First-principles data

Q: What does HSE06 hybrid DFT give for B on Si's site next to N on Si's site in diamond cubic Si (Fd-3m) (net spin 0 μB at charge 0 and 1 μB at charge -1) (remark: from an extrapolated curve; such barriers missed their lab check, and real ones can be far lower)?
A: The hole capture barrier E_b (classical, CCD, initial charge state q = -1) is 1.90 eV.

Q: What does r2SCAN meta-GGA give for a Ga vacancy defect adjacent to Mg on the Ga site in gallium nitride (M_tot = 2 μ_B at q = 0, M_tot = 3 μ_B at q = -1, metastable state at q = 0) (remark: may be a broken-symmetry spin state; the spin is unsure; such barriers missed their lab check, and real ones can be far lower)?
A: The classical thermal barrier for electron capture from the 1D configuration-coordinate model, starting charge state 0 is 2.36 eV, the Marcus-theory energy barrier to electron capture, initial charge 0 is 2.17 eV and the Marcus-theory energy barrier to hole capture, initial charge -1 is 0.01 eV.

Task: estimate the r2SCAN meta-GGA result for W on the Al site in α-alumina (#167) (total spin moment of 2 μB in the -1 charge state and 1 μB in the -2 charge state) (remark: one charge is never the lowest (negative U); one charge would lose its carrier to a band; the carrier changes its orbital on the way; a lower state was found; from an extrapolated curve; such barriers missed their lab check, and real ones can be far lower).
Answer: classical thermal barrier for electron capture from the 1D configuration-coordinate model, starting charge state -1 0.63 eV and Marcus-theory energy barrier to electron capture, initial charge -1 0.53 eV

Q: What does HISS give for a vacancy of Hf next to interstitial H in monoclinic HfO2 (P21/c) (net spin 1 μB at charge -2 and 0 μB at charge -3) (remark: one charge is never the lowest (negative U); the host also self-traps holes; from an extrapolated curve; such barriers missed their lab check, and real ones can be far lower)?
A: The hole capture barrier E_b (classical, CCD, initial charge state q = -3) is 0.10 eV.